compound & symmetry & system & functional & result \\
\hline
tetragonal PtAgIr$_{6}$ & P4/mmm, tetragonal & - & PBEsol & elastic constant C33 470.3 GPa; elastic constant C44 164.2 GPa; Poisson's ratio (Hill average) 0.310; longitudinal speed of sound in a polycrystal 4.967 km/s; transverse speed of sound in a polycrystal 2.605 km/s; elastic Debye temperature 356.1 K \\
tetragonal Ba$_{4}$SbAsBr$_{2}$ & I$\bar{4}$m2, tetragonal & lattice fixed to that of Sr$_{4}$SbAsBr$_{2}$ & r²SCAN & elastic constant C33 76.57 GPa; elastic constant C44 7.20 GPa; Poisson's ratio (Hill average) 0.330 \\